{"formula": "MgAl2GeN4", "sg": "#121", "case": "(1 0 0) surface plane, slab thickness = 9.0 Å", "xc": "HSE06", "electron affinity [eV]": 5.79}
{"formula": "Rb2PtH6", "sg": "#225", "case": "(1 1 0) surface plane, slab thickness = 11.9 Å", "xc": "rVV10", "electron affinity [eV]": 1.81}
{"formula": "Ca2Hf3O8", "sg": "#12", "case": "(1 1 0) surface plane, slab thickness = 10.9 Å", "xc": "PBEsol", "electron affinity [eV]": 2.25}
{"formula": "KSrRhH6", "sg": "#216", "case": "(1 1 0) surface plane, slab thickness = 5.4 Å", "xc": "LDA", "electron affinity [eV]": 1.55}